* TiSn7O16 (Immm): DFT (r2SCAN) mean phonon frequency (Ti) 287 cm-1, mean phonon frequency (Sn) 213 cm-1, mean phonon frequency (O) 466 cm-1
* Mn(C$_4$H$_4$N$_2$)$_2$(SeCN)$_2$ (#12): r2SCAN+rVV10 mean phonon frequency (Mn) 174 cm-1, mean phonon frequency (C) 823 cm-1, mean phonon frequency (N) 655 cm-1, mean phonon frequency (H) 1675 cm-1, mean phonon frequency (Se) 106 cm-1
* CaAg2Ge2 (I4/mmm): DFT (r2SCAN) mean phonon frequency (Ca) 139 cm-1, mean phonon frequency (Ag) 94 cm-1, mean phonon frequency (Ge) 153 cm-1
* V$_4$SnS$_8$ (#216): DFT (r2SCAN) mean phonon frequency (Sn) 149 cm-1, mean phonon frequency (V) 220 cm-1, mean phonon frequency (S) 261 cm-1
* C15 Ni$_2$Hf (#227): DFT (r2SCAN) mean phonon frequency (Hf) 99 cm-1, mean phonon frequency (Ni) 200 cm-1
* InSbSe$_4$ (#10): r2SCAN+rVV10 mean phonon frequency 131 cm-1, Debye temperature of the mean phonon frequency 252 K, widest phonon gap 0 cm-1, zero point energy 24.4 meV/atom, isochoric specific heat at 298 K 0.261 J/(g K)
* Hf$_2$S (#194): DFT (r2SCAN) mean phonon frequency (Hf) 125 cm-1, mean phonon frequency (S) 290 cm-1
* MgCu$_2$SiSe$_2$S$_2$ (#42): DFT (r2SCAN) mean phonon frequency (Cu) 116 cm-1, mean phonon frequency (Mg) 238 cm-1, mean phonon frequency (Si) 367 cm-1, mean phonon frequency (Se) 160 cm-1, mean phonon frequency (S) 272 cm-1
* HfZrN2 (P63/mmc): DFT (r2SCAN) mean phonon frequency 353 cm-1, Debye temperature of the mean phonon frequency 676 K, widest phonon gap 183 cm-1, zero point energy 65.6 meV/atom, isochoric specific heat at 298 K 0.257 J/(g K)
* CaSr$_2$Se$_3$ (#164): r2SCAN+rVV10 mean phonon frequency (Sr) 120 cm-1, mean phonon frequency (Ca) 168 cm-1, mean phonon frequency (Se) 126 cm-1
* β-HfNCl: r2SCAN+rVV10 mean phonon frequency (Hf) 159 cm-1, mean phonon frequency (N) 587 cm-1, mean phonon frequency (Cl) 194 cm-1
* ErTlS$_2$ (#166): r2SCAN+rVV10 mean phonon frequency (Tl) 44 cm-1, mean phonon frequency (Er) 106 cm-1, mean phonon frequency (S) 221 cm-1
* MnMgGe$_2$O$_6$ (#15): r2SCAN+U mean phonon frequency (Mg) 302 cm-1, mean phonon frequency (Mn) 200 cm-1, mean phonon frequency (Ge) 295 cm-1, mean phonon frequency (O) 472 cm-1
* CoLaTeO$_6$ (#149): r2SCAN+U mean phonon frequency (La) 121 cm-1, mean phonon frequency (Co) 344 cm-1, mean phonon frequency (Te) 260 cm-1, mean phonon frequency (O) 469 cm-1
* ordered Hf$_{0.5}$Ti$_{0.5}$N (#123): DFT (r2SCAN) mean phonon frequency (Hf) 153 cm-1, mean phonon frequency (Ti) 204 cm-1, mean phonon frequency (N) 508 cm-1
* molybdenite (MoS$_2$) (#194): r2SCAN+rVV10 mean phonon frequency (Mo) 247 cm-1, mean phonon frequency (S) 321 cm-1